Calculated properties

When NaAl2BiO6 (R3, rhombohedral) is calculated with DFT-r2SCAN, the calculated band gap is 1.21 eV.
When Rb2KPdCl4F2 (C2/m, monoclinic) is calculated with DFT-PBEsol, the volume is 24.9 Å³/atom.
We ran DFT-PBEsol on GaPS2Se2 (P1) and found that its mean electron mass is 0.75 m_e.
We ran DFT-HSE06 on La4YSi2O12 (Cm) and found that its density of states within about 0.4 eV of the Fermi level is 0.328 states/eV per atom.
We ran AFQMC on SnSi5 (Imm2, orthorhombic) and found that its cohesive energy is 4.471 eV/atom.
We ran MACE-MPA-0 (machine-learned potential) on BaRuGa3 (I4mm, tetragonal) and found that its volume is 23.8 Å³/atom.
We ran DFT-PBEsol on CdSnAsSb (Cc, monoclinic) and found that its lowest optical phonon at the zone centre (negative if imaginary) is 34.60 cm⁻¹.
We ran PET-OMat-S (machine-learned potential) on MoNbCN (P21/m) and found that its bulk modulus is 255 GPa.